copper aluminum ditelluride, neutral missing Cu atom (v_Cu) in a sheet, 36-atom host supercell by DFT (LDA) (remark: doubtful) => workfunction 4.81 eV
HfPdCuGa [F4̄3m], (110) facet, 8.8 Å thin film by DFT-PBEsol => workfunction 4.41 eV
CrPd₂Au₆ [C2/m], (010) facet, 7.9 Å thin film by DFT-PBEsol (remark: not the ground state) => workfunction 5.02 eV
MoMnFeAl [F4̄3m], (110) facet, 4.1 Å thin film by rMS-RPBEl (remark: doubtful) => workfunction 4.61 eV
MoRh₂Zn [P4/mmm], (110) facet, 5.9 Å thin film by r2SCAN+rVV10 => workfunction 4.76 eV
ScGaAl [Pnma], (100) surface, 9.9 Å film by DFT-PBEsol => workfunction 2.82 eV
WAlO₄ [P2₁/c], (010) facet, 4.5 Å thin film by DFT-PBEsol => workfunction 4.61 eV
AgAuPdSn [F-43m], (110) surface, 4.6 Å film by BEEF-vdW => workfunction 4.53 eV